Calculated properties

formula & space group & case & method & V/N [Å³ per atom] \\
\hline
Mo4InB2P & P-6m2 & - & DFT (r2SCAN) & 13.9 \\
orthorhombic LaPd4Pt & No. 65 & - & PET-OMat-S (machine-learned potential) & 18.8 \\
trigonal In2GaAlAs4 & No. 156 & - & TM & 25.2 \\
orthorhombic TaAl & No. 65 & - & hybrid DFT (HSE06) & 16.6 \\
orthorhombic TaWMo4 & No. 65 & (010) plane strained biaxially by -3% & TM & 15.4 \\
monoclinic Cd2HfO4 & No. 12 & (001) plane strained biaxially by +2.25% & hybrid DFT (HSE06) & 14.7 \\
HfPtNiCu & F-43m & - & SOGGA & 14.2 \\
Ca2MgSbBi & Cmc21 & - & DFT (r2SCAN) & 30.6 \\